When O$_{5}$V$_{2}$ in P2$_{1}$/m, monoclinic (metal: Li, role: cathode, start: crystal) is calculated with r2SCAN+D4, the capacity for Li down to 1.5 V is 442 mAh/g and the change of volume with Li down to 1.5 V is 8 %.